First-principles data

* asymmetrical 37° grain boundary (-1 -1 2 1)/(-1 1 0 0) of hcp Ru: r2SCAN radius of the largest interstitial hole, to the nearest nucleus 2.14 Å
* the Σ7 (321)[-111] symmetric tilt grain boundary in fluorite NiSi2: r2SCAN radius of the largest interstitial hole, to the nearest nucleus 2.37 Å
* Σ57 (445)[1-10] symmetric tilt grain boundary in fcc Ir: r2SCAN radius of the largest interstitial hole, to the nearest nucleus 2.22 Å
* Σ3 (55-1)/(117)[1-10] ATGB in fcc Rh: r2SCAN radius of the largest interstitial hole, to the nearest nucleus 2.03 Å
* the Σ19 (116)[1-10] symmetric tilt grain boundary in CsCl-type RuAl: r2SCAN radius of the largest interstitial hole, to the nearest nucleus 1.97 Å
* asymmetric Σ3 [1-10] tilt boundary with (552) and (112) boundary planes in RhAl with the CsCl structure: r2SCAN radius of the largest interstitial hole, to the nearest nucleus 2.16 Å
* asymmetric 35.4° grain boundary (1 -4 1)/(-11 -4 5) (Σ27) in bcc Mo: r2SCAN radius of the largest interstitial hole, to the nearest nucleus 2.30 Å
* Σ9 (771)/(-5-57)[1-10] asymmetric tilt grain boundary in diamond-cubic Si: r2SCAN (remark: a lower structure may exist; may depend on the cell's size) radius of the largest interstitial hole, to the nearest nucleus 2.80 Å
* 31° asymmetric boundary joining the (-5 -3 4) and (-3 2 1) faces of two theta-CuAl<sub>2</sub> grains: r2SCAN radius of the largest interstitial hole, to the nearest nucleus 2.13 Å
* the (111)[1-10] symmetric tilt grain boundary in rutile SnO2: r2SCAN radius of the largest interstitial hole, to the nearest nucleus 2.05 Å
* asymmetric 48.2° grain boundary (5 -7 1)/(-1 -1 1) (Σ15) in fluorite CoSi2: r2SCAN radius of the largest interstitial hole, to the nearest nucleus 2.33 Å
* Σ13 (320)/[001] symmetric tilt boundary in a bcc iron bicrystal: r2SCAN (remark: r2SCAN probably overstates its magnetism; may depend on the cell's size) radius of the largest interstitial hole, to the nearest nucleus 2.03 Å
* the Σ9 (110) twist grain boundary in fcc Cu: r2SCAN radius of the largest interstitial hole, to the nearest nucleus 1.94 Å
* symmetric Σ25 (534) [11-2] tilt boundary in bcc tungsten: r2SCAN radius of the largest interstitial hole, to the nearest nucleus 2.12 Å
* Σ51 (551)[1-10] symmetric tilt grain boundary in diamond-cubic Ge: r2SCAN radius of the largest interstitial hole, to the nearest nucleus 2.84 Å
* the asymmetric 46.8° grain boundary (1 -12 8)/(14 -3 2) (Σ19) in L12 Al3Sc: r2SCAN radius of the largest interstitial hole, to the nearest nucleus 2.43 Å
* asymmetric Σ3 [1-10] tilt boundary with (22-1) and (001) boundary planes in IrAl with the CsCl structure: r2SCAN radius of the largest interstitial hole, to the nearest nucleus 2.11 Å
* Σ13 (31-40) twin boundary in WC-type TaN: r2SCAN (remark: a lower structure may exist) radius of the largest interstitial hole, to the nearest nucleus 2.16 Å
* Σ3 (77-5)/(-1 -1 11)[1-10] ATGB in fcc Au: r2SCAN radius of the largest interstitial hole, to the nearest nucleus 2.21 Å
* the asymmetric 48.2° grain boundary (5 -7 1)/(-1 -1 1) (Σ15) in L12 Zr3Al: r2SCAN radius of the largest interstitial hole, to the nearest nucleus 2.25 Å
* the Σ19 (331)[1-10] symmetric tilt grain boundary in fcc Al: r2SCAN radius of the largest interstitial hole, to the nearest nucleus 2.24 Å
* fcc Ag Σ11[1-10](77-1)/(-5-57) ATGB: r2SCAN (remark: a lower structure may exist; may depend on the cell's size) radius of the largest interstitial hole, to the nearest nucleus 2.34 Å
* Σ29 (520)[001] symmetric tilt grain boundary in diamond-cubic C: r2SCAN radius of the largest interstitial hole, to the nearest nucleus 1.69 Å
* Σ77 (8-23)[11-2] symmetric tilt grain boundary in CsCl-type NiAl: r2SCAN radius of the largest interstitial hole, to the nearest nucleus 2.08 Å
* (110) twin boundary in monoclinic HfO<sub>2</sub>: r2SCAN (remark: a lower structure may exist) radius of the largest interstitial hole, to the nearest nucleus 2.13 Å
* Σ9 (771)/(-5-57)[1-10] asymmetric tilt grain boundary in rock-salt TiN: r2SCAN (remark: a lower structure may exist) radius of the largest interstitial hole, to the nearest nucleus 2.43 Å
* [1-210]-tilt (10-12) symmetric grain boundary in hexagonal close-packed titanium: r2SCAN (remark: r2SCAN puts another bulk phase lower) radius of the largest interstitial hole, to the nearest nucleus 2.04 Å
* MoSi<sub>2</sub> (C11b), (338)[1-10] symmetric tilt grain boundary: r2SCAN radius of the largest interstitial hole, to the nearest nucleus 2.13 Å
* the (221)[1-10] symmetric tilt grain boundary in β-Sn: r2SCAN (remark: r2SCAN puts another bulk phase lower; the boundary is a wide layer) radius of the largest interstitial hole, to the nearest nucleus 2.86 Å
* Σ5 (001) twist grain boundary in C11b WSi2: r2SCAN (remark: a lower structure may exist) radius of the largest interstitial hole, to the nearest nucleus 2.16 Å
* [1-210]-tilt (10-16) symmetric grain boundary in hexagonal close-packed rhenium: r2SCAN (remark: may depend on the cell's size) radius of the largest interstitial hole, to the nearest nucleus 2.08 Å
* twin boundary on (133) in the C54 phase of TiSi<sub>2</sub>, in the a<b<c setting: r2SCAN radius of the largest interstitial hole, to the nearest nucleus 1.80 Å